Simulation summary

formula, space group, system, functional, remark, result
clean TiN(100) surface, -, "C atom (in C4H12NSi; bonded to 3 H and N; one of 2 alike) of the adsorbed product of the step SiMe2(NMe2)2 → SiMe2(NMe2)* + NMe2*, surface coverage 0.86 nm⁻²", r2SCAN on r2SCAN+rVV10 geometries, the product may have lower forms; the hole is probably overscreened in this small cell, "Bader charge on C in the core-hole state, including the charge of the hole -0.80 e; gain in QTAIM electron population of the adsorbate due to the core hole (exaggerates the charge transfer) 0.50"
"O-covered Mo(110) (0.50 ML, threefold sites, 2×1)", -, "C atom (bonded to H and 2 C, and to 2 Mo of the surface) of intact adsorbed (benzene)(1,3-cyclohexadiene)ruthenium, surface coverage 0.89 nm⁻²", r2SCAN on r2SCAN+rVV10 geometries, "partly dissociated, with a bond stretched by over 18%; at best metastable, as a reacted form is lower", "Bader atomic charge q(C) in the electronic ground state -0.30 e; Bader charge on C in the core-hole state, including the charge of the hole -1.26 e; gain in QTAIM electron population of the adsorbate due to the core hole (exaggerates the charge transfer) 0.80"
bare Ru(0001), -, "C atom (bonded to H, 2 C and Hf, and to Ru of the surface; one of 5 alike) of intact adsorbed HfCp2Me2, coverage 0.99 per nm²", r2SCAN on r2SCAN+rVV10 geometries, "at best metastable, as a reacted form is lower", "Bader atomic charge q(C) in the electronic ground state -0.23 e; Bader charge on C in the core-hole state, including the charge of the hole -1.23 e; gain in QTAIM electron population of the adsorbate due to the core hole (exaggerates the charge transfer) 0.81; initial-state C 1s CLS range over like atoms (max − min) 0.65 eV"
hydroxylated (-111) surface of monoclinic HfO2 with 2.3 terminal and 2.3 bridging OH groups per nm², -, "C atom (in C5MoO5; bonded to O and Mo; C-O 1.14 Å, C-Mo 2.08 Å; one of 4 alike) of the adsorbed product of the step Mo(CO)6 → Mo(CO)5* + CO, surface coverage 0.76 nm⁻²", r2SCAN on r2SCAN+rVV10 geometries, the product may have lower forms, "Bader atomic charge q(C) in the electronic ground state 0.91 e; Bader charge on C in the core-hole state, including the charge of the hole 0.39 e; gain in QTAIM electron population of the adsorbate due to the core hole (exaggerates the charge transfer) 0.16; initial-state C 1s CLS range over like atoms (max − min) 0.11 eV"
amorphous InGaZnO4 with a surface OH density of 6.9 nm⁻², -, "C atom (bonded to H, 2 C and Mg; C-C 1.42 Å, C-Mg 2.34 Å; one of 5 alike) of intact adsorbed MgCp2, surface coverage 0.86 nm⁻²", r2SCAN on r2SCAN+rVV10 geometries, "one small patch, and a learned potential made the glass; the surface is metastable, as it has a lower form; partly dissociated, with a bond stretched by over 18%; a bond of the surface opens", "Bader atomic charge q(C) in the electronic ground state -0.19 e; Bader charge on C in the core-hole state, including the charge of the hole -1.29 e; gain in QTAIM electron population of the adsorbate due to the core hole (exaggerates the charge transfer) 0.12; initial-state C 1s CLS range over like atoms (max − min) 0.10 eV"
gaseous ethyldimethylamine (NEtMe2), -, "C atom (bonded to 3 H and N; one of 2 alike), free gas-phase molecule", r2SCAN on r2SCAN+rVV10 geometries, -, "Bader atomic charge q(C) in the electronic ground state 0.39 e; Bader charge on C in the core-hole state, including the charge of the hole -0.77 e"
"gaseous N,N'-dimethylacetamidine (HMe-amd)", -, "C atom (bonded to 3 H and N; the lower in binding energy of 2 such), free gas-phase molecule", r2SCAN on r2SCAN+rVV10 geometries, -, "Bader atomic charge q(C) in the electronic ground state 0.37 e; Bader charge on C in the core-hole state, including the charge of the hole -0.76 e"
"O-covered Ir(111) (0.25 ML, fcc sites, 2×2)", -, "C atom (bonded to O and Co, and to Ir of the surface) of intact adsorbed CoCp(CO)2, surface coverage 0.98 nm⁻²", r2SCAN on r2SCAN+rVV10 geometries, "partly dissociated, with a bond stretched by over 18%; at best metastable, as a reacted form is lower; a bond of the surface opens", "Bader atomic charge q(C) in the electronic ground state 0.89 e; Bader charge on C in the core-hole state, including the charge of the hole 0.20 e; gain in QTAIM electron population of the adsorbate due to the core hole (exaggerates the charge transfer) 1.04"
4H-SiC, P63mc, "interstitial H, 4H polytype, charge +1", DFT-r2SCAN, -, Bader partial charge q on one carbon atom lying 1.1 Å from the defect center -2.26 e; 2-atom average of the Si net atomic charge (Bader) at 1.9 Å from the defect center 2.73 e; Bader partial charge q on one carbon atom lying 2.1 Å from the defect center -2.72 e; Bader partial charge q on one silicon atom lying 2.2 Å from the defect center 2.73 e; Bader partial charge q on one carbon atom lying 2.2 Å from the defect center -2.72 e; Bader partial charge q on one silicon atom lying 2.5 Å from the defect center 2.73 e
clean AlN(10-10) surface, -, "C atom (in C3H7O; bonded to 3 H and C; C-C 1.52 Å) of reacted iPrOH (split into C3H7O (on Al) and H (on N)), surface coverage 1.08 nm⁻²", r2SCAN on r2SCAN+rVV10 geometries, other products may be lower, "Bader atomic charge q(C) in the electronic ground state 0.02 e; Bader charge on C in the core-hole state, including the charge of the hole -1.08 e; gain in QTAIM electron population of the adsorbate due to the core hole (exaggerates the charge transfer) 0.10"
amorphous SiO2 with a surface OH density of 4.1 nm⁻², -, "C atom (in C8H11O2Si; bonded to 2 C and Si) of the adsorbed product of the step O-H* + SiPh(OMe)3 → O-SiPh(OMe)2* + MeOH, surface coverage 0.69 nm⁻²", r2SCAN on r2SCAN+rVV10 geometries, "one small patch, and a learned potential made the glass; the surface is metastable, as it has a lower form; the product may have lower forms", "Bader atomic charge q(C) in the electronic ground state -0.76 e; Bader charge on C in the core-hole state, including the charge of the hole -1.52 e; gain in QTAIM electron population of the adsorbate due to the core hole (exaggerates the charge transfer) 0.08"
bare Cu(111) slab, -, "C atom (bonded to H, 2 C and Hf; one of 10 alike) of intact adsorbed HfCp2Cl2, surface coverage 1.14 nm⁻²", r2SCAN on r2SCAN+rVV10 geometries, -, "Bader atomic charge q(C) in the electronic ground state -0.26 e; Bader charge on C in the core-hole state, including the charge of the hole -1.30 e; gain in QTAIM electron population of the adsorbate due to the core hole (exaggerates the charge transfer) 0.62; initial-state C 1s CLS range over like atoms (max − min) 0.23 eV"
adsorbate-free (100) surface of Si0.5Ge0.5 with p(2×2)-ordered tilted dimers, -, "C atom (in C2H6Al; bonded to 3 H and Al, and to Si of the surface) of reacted AlMe3 (split into C2H6Al (on Ge and Si) and CH3 (on Si)), surface coverage 0.82 nm⁻²", r2SCAN on r2SCAN+rVV10 geometries, one random arrangement of the alloy; other products may be lower, "Bader atomic charge q(C) in the electronic ground state -0.85 e; Bader charge on C in the core-hole state, including the charge of the hole -1.49 e; gain in QTAIM electron population of the adsorbate due to the core hole (exaggerates the charge transfer) 0.36"
bare C54-TiSi2(001), -, "C atom (bonded to H, 2 C and Mg; one of 6 alike) of intact adsorbed MgCp2, coverage 0.64 per nm²", r2SCAN on r2SCAN+rVV10 geometries, "the thin slab distorts; the surface is metastable, as it has a lower form; partly dissociated, with a bond stretched by over 18%; a charge-transfer final state, so the main line may lie higher", "Bader charge on C in the core-hole state, including the charge of the hole -1.28 e; gain in QTAIM electron population of the adsorbate due to the core hole (exaggerates the charge transfer) 0.48"
"hydroxylated monoclinic ZrO2(-111), with 4.5 bridging OH per nm²", -, "C atom (in C5H9O2; bonded to 4 C) of reacted tBuCOOH (split into C5H9O2 (on Zr) and H (on O)), coverage 0.75 per nm²", r2SCAN on r2SCAN+rVV10 geometries, other products may be lower, "Bader atomic charge q(C) in the electronic ground state 0.10 e; Bader charge on C in the core-hole state, including the charge of the hole -1.01 e; gain in QTAIM electron population of the adsorbate due to the core hole (exaggerates the charge transfer) 0.12"
bare Co(0001) slab, -, "C atom (in C10H8Co; bonded to 2 C and Co, and to 2 Co of the surface; one of 2 alike) of reacted CoCp2 (split into C10H8Co (on Co) and 2 × H (on Co)), surface coverage 1.19 nm⁻²", r2SCAN on r2SCAN+rVV10 geometries, other products may be lower, "Bader atomic charge q(C) in the electronic ground state -0.29 e; Bader charge on C in the core-hole state, including the charge of the hole -1.09 e; gain in QTAIM electron population of the adsorbate due to the core hole (exaggerates the charge transfer) 0.88"
gaseous tetraisopropoxohafnium (Hf(OiPr)4), -, "C atom (bonded to H, O and 2 C; one of 4 alike), free gas-phase molecule", r2SCAN on r2SCAN+rVV10 geometries, -, "Bader atomic charge q(C) in the electronic ground state 0.61 e; Bader charge on C in the core-hole state, including the charge of the hole -0.51 e"
"bare Si(100), with buckled dimers (p(2×2))", -, "C atom (bonded to O and Co, and to Si of the surface) of intact adsorbed Co(CO)3(NO), coverage 0.85 per nm²", r2SCAN on r2SCAN+rVV10 geometries, "less sure, as electrons probably drifted into a level that the hole pulls down", "Bader charge on C in the core-hole state, including the charge of the hole -0.14 e; gain in QTAIM electron population of the adsorbate due to the core hole (exaggerates the charge transfer) 0.57"
gaseous ethylbenzene (PhEt), -, "C atom (bonded to 3 C), free gas-phase molecule", r2SCAN on r2SCAN+rVV10 geometries, -, "Bader atomic charge q(C) in the electronic ground state -0.01 e; Bader charge on C in the core-hole state, including the charge of the hole -1.22 e"
"gaseous (N,N'-diisopropylacetamidinato)copper dimer ([Cu(iPr-amd)]2)", -, "C atom (bonded to 2 N and C; one of 2 alike), free gas-phase molecule", r2SCAN on r2SCAN+rVV10 geometries, -, "Bader atomic charge q(C) in the electronic ground state 1.22 e; Bader charge on C in the core-hole state, including the charge of the hole -0.17 e"
bare W(110) slab, -, "C atom (bonded to 3 H and Si, and to W of the surface) of intact adsorbed SiMe3(NHSiMe3), surface coverage 0.88 nm⁻²", r2SCAN on r2SCAN+rVV10 geometries, "at best metastable, as a reacted form is lower", "Bader atomic charge q(C) in the electronic ground state -0.87 e; Bader charge on C in the core-hole state, including the charge of the hole -1.49 e; gain in QTAIM electron population of the adsorbate due to the core hole (exaggerates the charge transfer) 0.49"
hydroxylated α-Al2O3(0001) (15.3 bridging OH/nm²), -, "C atom (in a molecule with no bond to the surface; bonded to 3 H and C) of intact adsorbed acetic acid, surface coverage 0.73 nm⁻²", r2SCAN on r2SCAN+rVV10 geometries, -, "Bader atomic charge q(C) in the electronic ground state -0.01 e; Bader charge on C in the core-hole state, including the charge of the hole -1.10 e; gain in QTAIM electron population of the adsorbate due to the core hole (exaggerates the charge transfer) 0.07"
gaseous 3-hexyne, -, "C atom (bonded to 2 H and 2 C; one of 2 alike), free gas-phase molecule", r2SCAN on r2SCAN+rVV10 geometries, -, "Bader atomic charge q(C) in the electronic ground state 0.11 e; Bader charge on C in the core-hole state, including the charge of the hole -1.07 e"
bare RuAl(110), -, "C atom (bonded to H, 2 C and Ru; one of 4 alike) of intact adsorbed tricarbonyl(1,3-cyclohexadiene)ruthenium, coverage 1.00 per nm²", r2SCAN on r2SCAN+rVV10 geometries, -, "Bader atomic charge q(C) in the electronic ground state -0.14 e; Bader charge on C in the core-hole state, including the charge of the hole -1.17 e; gain in QTAIM electron population of the adsorbate due to the core hole (exaggerates the charge transfer) 0.79; initial-state C 1s CLS range over like atoms (max − min) 0.27 eV"